Calculated properties

According to r2SCAN meta-GGA, Ru₂CaSi₂ [I4/mmm] has a magnetic moment per atom of 0.00 μ_B/atom.
At the HSE06 hybrid DFT level, NiO [Fm3̄m] shows a magnetic moment per atom of 0.00 μ_B/atom.
At the r²SCAN+rVV10 level, Na2Pb3S4 [C2/m] shows a magnetic moment per atom of 0.00 μ_B/atom.
At the r²SCAN+rVV10 level, CdZnTe2 [R3m] shows a magnetic moment per atom of 0.00 μ_B/atom.